Simulation summary

formula & space group & system & functional & remark & E_vac − E_VBM [eV] \\
\hline
AlGaN2 & Pmc21 & (010) surface plane, 10.9 Å film & PBE & - & 5.80 \\
SnSiO4 & Pmn21 & (100) surface, 4.4 Å film & r2SCAN & - & 7.02 \\
LiCl (lithium chloride) & - & film, in (10-10) orientation,, about 14 Å thick & PBE & - & 7.49 \\
Mg3P2 (magnesium phosphide) & P-3m1 & (11-20) surface plane, 6.2 Å film & LAK & - & 4.85 \\
Cd2Te3Zn & Imm2 & (010) surface plane, 13.5 Å film & HSE06@PBE & - & 5.57 \\
NbOI2 (niobium oxide diiodide) & C2 & two-dimensional structure, 1 layer & LDA & - & 5.45 \\
C2HfSi & P63mc & (11-20) surface plane, 6.7 Å film & PBEsol & - & 3.88 \\
bcc elemental mercury & - & (001) surface plane, 7.6 Å film & WC & - & 4.76 \\
CdSb (cadmium antimonide) & Pbca & (010) surface plane, 12.4 Å film & PBEsol & - & 4.41 \\
CdZnTe2 & I-42d & (110) surface, 4.5 Å film & PBEsol & - & 5.40 \\
SnTe2Zn & R3m & two-dimensional structure, 2 layers & r²SCAN+rVV10 & doubtful & 5.90 \\
AlAs2In2Sb & Imm2 & (100) surface plane, 4.4 Å film & PBE & - & 5.10 \\